First-principles data

Calculations on a (001)-oriented film of Au6Cu5In (about 13 Å thick ({110} on the underlying cubic axes), with Pt for the outermost Au) with DFT-PBEsol yield an average nearest-neighbor distance ⟨dNN⟩ of 2.632 angstrom, a vertical height h between the lowest and highest atoms of 11.21 angstrom and a nearest-neighbor distance between a substituted site and the rest of the film of 2.610 angstrom.

With DFT-r2SCAN, we obtain for a Ca substitutional on Nb (Ca_{Nb}) in Nb2AlC MAX phase (P6_3/mmc, no. 194) (6.25% Ca) an electronic density of states near the Fermi level (within about 0.4 eV) of 0.341 states/eV per atom.